{"formula": "alumina (Al2O3)", "case": "lattice Al atom given an initial recoil energy, corundum, PKA CN = 6 (O), N = 190 atoms, T = 0 K, impulse ~3° off [0001] and 46° off a PKA→ligand vector, impact parameter b = 0.1 Å for the Al atom 2.6 Å ahead, one MD run with E_PKA = 27.1 eV", "xc": "r2SCAN molecular dynamics", "t(E_pot,max) [fs]": 11.4, "distance of the primary knock-on atom (PKA) from its initial position when the potential energy is highest [angstrom]": 1.25, "minimum Al–Al pair separation r_min attained in the simulation box [angstrom]": 1.57, "Al–O distance of closest approach in the simulation cell [angstrom]": 1.50, "minimum O–O pair separation r_min attained in the simulation box [angstrom]": 2.25}